[HSE06 + SOC] monoclinic HfB2O5 [P21/c, monoclinic], hole carriers: maximum power factor divided by relaxation time at room temperature = 15 ×10¹⁰ W/(m K² s), maximum power factor divided by relaxation time at 600 K = 20 ×10¹⁰ W/(m K² s), maximum power factor divided by relaxation time at 900 K = 20 ×10¹⁰ W/(m K² s)
[HSE06 + SOC] rhombohedral Cd5SeS4 [R3m, rhombohedral], hole carriers: peak thermoelectric power factor per relaxation time at 900 K for a thermopower magnitude of 100 μV/K or more = 14 ×10¹⁰ W/(m K² s)
[r2SCAN + SOC] WMo2Te2Se4 [P3m1], holes (remark: The undoped crystal's own electrons and holes change the coefficient by 10 μV/K or more up to 10¹⁹ per cm³ at 600 K and up to 10²⁰ at 900 K, and the second set's often at heavier doping and lower temperature too. Those values, of which some even have their sign reversed, hang on the gap, and on giving electrons and holes the same relaxation time. r2SCAN usually makes a gap too narrow. HSE06 gives these bands a gap of 0.69 eV): maximum power factor divided by relaxation time at room temperature = 10 ×10¹⁰ W/(m K² s), maximum power factor divided by relaxation time at 600 K = 16 ×10¹⁰ W/(m K² s), maximum power factor divided by relaxation time at 900 K = 20 ×10¹⁰ W/(m K² s)
[r2SCAN + SOC] Ba4Bi2O [I4/mmm], electrons (remark: The undoped crystal's own electrons and holes change the coefficient by 10 μV/K or more up to 10¹⁸ per cm³ at 600 K and up to 10¹⁹ at 900 K, and the second set's often at heavier doping and lower temperature too. Those values hang on the gap, and on giving electrons and holes the same relaxation time. r2SCAN usually makes a gap too narrow. HSE06 gives these bands a gap of 0.48 eV): maximum power factor divided by relaxation time at 600 K = 16 ×10¹⁰ W/(m K² s), maximum power factor divided by relaxation time at 900 K = 30 ×10¹⁰ W/(m K² s)
[r2SCAN + SOC] hexagonal CdSe (cadmium selenide) [P63mc, hexagonal], hole carriers (remark: The undoped crystal's own electrons and holes change the coefficient by 10 μV/K or more up to 10¹⁸ per cm³ at 900 K, and the second set's often at heavier doping and lower temperature too. Those values hang on the gap, and on giving electrons and holes the same relaxation time. r2SCAN usually makes a gap too narrow. HSE06 gives these bands a gap of 1.43 eV): maximum power factor divided by relaxation time at 900 K = 30 ×10¹⁰ W/(m K² s)
[HSE06 + SOC] trigonal Y6Ge3S14 [P3, trigonal], n-type carriers: maximum power factor divided by relaxation time at room temperature = 12 ×10¹⁰ W/(m K² s), maximum power factor divided by relaxation time at 600 K = 19 ×10¹⁰ W/(m K² s), maximum power factor divided by relaxation time at 900 K = 23 ×10¹⁰ W/(m K² s)
[r2SCAN + SOC] orthorhombic Ca5Te4S [Immm, orthorhombic], hole carriers: peak thermoelectric power factor per relaxation time at 600 K for a thermopower magnitude of 100 μV/K or more = 9.3 ×10¹⁰ W/(m K² s)
[HSE06 + SOC] rhombohedral Sr2Zr7O16 [R-3, rhombohedral], hole carriers: maximum power factor divided by relaxation time at 900 K = 17 ×10¹⁰ W/(m K² s)
[HSE06 + SOC] 6H-ZnS [P63mc], holes: maximum power factor divided by relaxation time at room temperature = 8.4 ×10¹⁰ W/(m K² s), maximum power factor divided by relaxation time at 600 K = 25 ×10¹⁰ W/(m K² s), maximum power factor divided by relaxation time at 900 K = 47 ×10¹⁰ W/(m K² s)
[r2SCAN + SOC] Bi2Sn3Se6 [R-3m], electrons (remark: The undoped crystal's own electrons and holes change the coefficient by 10 μV/K or more up to 10²⁰ per cm³ at 300 K, up to 10²⁰ at 600 K and up to 10²⁰ at 900 K, and the second set's often at heavier doping and lower temperature too. Those values, of which some even have their sign reversed, hang on the overlap, and on giving electrons and holes the same relaxation time. r2SCAN can close a real gap. HSE06 gives these bands a gap of 0.06 eV): maximum power factor divided by relaxation time at room temperature = 7.5 ×10¹⁰ W/(m K² s), maximum power factor divided by relaxation time at 600 K = 20 ×10¹⁰ W/(m K² s), maximum power factor divided by relaxation time at 900 K = 27 ×10¹⁰ W/(m K² s)
[HSE06 + SOC] rhombohedral Hf2Ru3Sb2 [R3m, rhombohedral], n-type carriers: maximum power factor divided by relaxation time at room temperature = 38 ×10¹⁰ W/(m K² s), maximum power factor divided by relaxation time at 600 K = 53 ×10¹⁰ W/(m K² s), maximum power factor divided by relaxation time at 900 K = 57 ×10¹⁰ W/(m K² s)
[r2SCAN + SOC] epsilon-Bi2O3 [Pccn], electrons: peak thermoelectric power factor per relaxation time at 600 K for a thermopower magnitude of 100 μV/K or more = 15 ×10¹⁰ W/(m K² s)
[HSE06 + SOC] AlN [R3m], holes: maximum power factor divided by relaxation time at room temperature = 17 ×10¹⁰ W/(m K² s), maximum power factor divided by relaxation time at 600 K = 41 ×10¹⁰ W/(m K² s), maximum power factor divided by relaxation time at 900 K = 64 ×10¹⁰ W/(m K² s)
[r2SCAN + SOC] Bi3InSn2Se8 [C2/m], holes (remark: The undoped crystal's own electrons and holes change the coefficient by 10 μV/K or more up to 10²⁰ per cm³ at 300 K, up to 10²⁰ at 600 K and up to 10²¹ at 900 K, and the second set's often at heavier doping and lower temperature too. Those values, of which some even have their sign reversed, hang on the gap, and on giving electrons and holes the same relaxation time. r2SCAN usually makes a gap too narrow. HSE06 gives these bands a gap of 0.08 eV): maximum power factor divided by relaxation time at room temperature = 9.7 ×10¹⁰ W/(m K² s), maximum power factor divided by relaxation time at 600 K = 14 ×10¹⁰ W/(m K² s)
[HSE06 + SOC] MgZn4S5 [P3m1], holes: peak thermoelectric power factor per relaxation time at room temperature for a thermopower magnitude of 100 μV/K or more = 4.0 ×10¹⁰ W/(m K² s)
[r2SCAN + SOC] TeSe4 [Cc], electrons (remark: The undoped crystal's own electrons and holes change the coefficient by 10 μV/K or more up to 10¹⁸ per cm³ at 600 K and up to 10¹⁹ at 900 K, and the second set's often at heavier doping and lower temperature too. Those values, of which some even have their sign reversed, hang on the gap, and on giving electrons and holes the same relaxation time. r2SCAN usually makes a gap too narrow. HSE06 gives these bands a gap of 1.09 eV): maximum power factor divided by relaxation time at 600 K = 21 ×10¹⁰ W/(m K² s), maximum power factor divided by relaxation time at 900 K = 25 ×10¹⁰ W/(m K² s)
[HSE06 + SOC] W3MoSe4S4 [P-6m2], holes: maximum power factor divided by relaxation time at 600 K = 8.6 ×10¹⁰ W/(m K² s), maximum power factor divided by relaxation time at 900 K = 19 ×10¹⁰ W/(m K² s)
[HSE06 + SOC] monoclinic Zn3Ta2O8 [C2/c, monoclinic], hole carriers: maximum power factor divided by relaxation time at 600 K = 22 ×10¹⁰ W/(m K² s), maximum power factor divided by relaxation time at 900 K = 24 ×10¹⁰ W/(m K² s)
[HSE06 + SOC] CsSb2S4 [P-1], holes: maximum power factor divided by relaxation time at 900 K = 26 ×10¹⁰ W/(m K² s)
[r2SCAN + SOC] LiYSiO4 [P21/c], holes: maximum power factor divided by relaxation time at 600 K = 11 ×10¹⁰ W/(m K² s), maximum power factor divided by relaxation time at 900 K = 14 ×10¹⁰ W/(m K² s)
[r2SCAN + SOC] rhombohedral Bi3InTe6 [R3m, rhombohedral], n-type carriers (remark: The undoped crystal's own electrons and holes change the coefficient by 10 μV/K or more up to 10¹⁹ per cm³ at 300 K, up to 10¹⁹ at 600 K and up to 10²⁰ at 900 K, and the second set's often at heavier doping and lower temperature too. Those values hang on the gap, and on giving electrons and holes the same relaxation time. r2SCAN usually makes a gap too narrow. HSE06 gives these bands a gap of 0.03 eV): peak thermoelectric power factor per relaxation time at 600 K for a thermopower magnitude of 100 μV/K or more = 17 ×10¹⁰ W/(m K² s)
[HSE06 + SOC] rhombohedral Ba3YInS6 [R-3c, rhombohedral], hole carriers: maximum power factor divided by relaxation time at room temperature = 19 ×10¹⁰ W/(m K² s), maximum power factor divided by relaxation time at 600 K = 29 ×10¹⁰ W/(m K² s), maximum power factor divided by relaxation time at 900 K = 35 ×10¹⁰ W/(m K² s)
[HSE06 + SOC] monoclinic MgP4O11 (magnesium ultraphosphate) [P21/c, monoclinic], n-type carriers: maximum power factor divided by relaxation time at room temperature = 3.1 ×10¹⁰ W/(m K² s), maximum power factor divided by relaxation time at 600 K = 8.5 ×10¹⁰ W/(m K² s), maximum power factor divided by relaxation time at 900 K = 14 ×10¹⁰ W/(m K² s)
[HSE06 + SOC] hexagonal Sr3SbBO3 [P63/mmc, hexagonal], n-type carriers: maximum power factor divided by relaxation time at room temperature = 14 ×10¹⁰ W/(m K² s), maximum power factor divided by relaxation time at 600 K = 37 ×10¹⁰ W/(m K² s), maximum power factor divided by relaxation time at 900 K = 54 ×10¹⁰ W/(m K² s)